DFT results

Formula & Space group & System & Theory & Remark & Result \\
\hline
β-ZrF4(100) & - & ligand transfer F* + TiCl4 → Cl* + TiFCl3, which hands Cl to a top Zr atom (originally bonded to 6 F; already with 1 Cl in place of as many F), 1.54 nm² cell & RPBE//r2SCAN+rVV10 & not checked against measurements & adsorption energy before reaction (negative if bound) 0.69 eV; energy of the separated products relative to the separated reactants 0.41 eV; E(adsorbed products) − E(separated reactants) 0.96 eV; desorption energy (E_des) of the gas-phase product -0.55 eV \\
ordered In0.125Al0.875N & Cm & substitutional vanadium impurity at the Al site, ordered-alloy cell, site 4b, N coordination number 4, mean interatomic distance to these N atoms 1.90 Å & r2SCAN with HSE06 band edges & such peaks were too low in GaN; this method missed its lab check on levels & peak emission energy Eem for hole capture at charge 0 (if radiative) 1.78 eV \\